Calculated properties

At the DFT (PBEsol) level, Sc2Zn (I4/mmm) shows a resistivity times mean free path, ρλ (mean over directions) of 16.91 10⁻¹⁶ Ω m², a resistivity times mean free path, ρλ (in the basal plane) of 18.67 10⁻¹⁶ Ω m², a resistivity times mean free path, ρλ (along c) of 14.23 10⁻¹⁶ Ω m², a Poisson's ratio (Hill average) of 0.251, a longitudinal speed of sound in a polycrystal of 5.415 km/s and a transverse speed of sound in a polycrystal of 3.124 km/s. According to SCAN, MgGa3 (#221) has a density of states within about 0.2 eV of the Fermi level of 0.322 states/eV per atom and a mean Fermi velocity of 13.36 10⁵ m/s. According to HSE06 hybrid DFT, HfCu4Zn (#216) has a bulk modulus of 133 GPa. At the r2SCAN meta-GGA level, KLiSn2Br6 (#146) shows a static dielectric constant of 13.5. At the HSE06 hybrid DFT level, Ni6TaSb (#65) (on the lattice of Ni6BiSb) (remark: doubtful: it relaxed to a cell whose proportions differ from the given one's by over 8%) shows a density of states within about 0.2 eV of the Fermi level of 0.344 states/eV per atom. At the DFT (PBEsol) level, Cs2TaOBr4Cl (#107) (remark: doubtful) shows an electron effective mass of 1.07 electron masses. At the DFT (PBEsol) level, TaTiGe2 (#10) shows a bulk modulus of 151 GPa. According to HISS+SOC, Cu2HgSnSSe3 (#8) has a hole mass (harmonic mean over directions) of 0.239 m_e.